Calculated properties

palladium
functional: GFN1-xTB (tight binding)
longitudinal speed of sound in a polycrystal: 3.791 km/s
transverse speed of sound in a polycrystal: 0.856 km/s
elastic Debye temperature: 116.0 K
expt.: longitudinal speed of sound = 4540 m/s (fcc, 293 K), transverse speed of sound = 1900 m/s, or 1.9 km/s (fcc), Debye temperature = 274 K (fcc)

Tl6SiGeF14 [#65], -1.2% biaxial strain in the (100) plane
functional: DFT-r2SCAN
energy relative to the unstrained cell: 1.558 meV/atom
mean in-plane stress, positive in tension: -0.884 GPa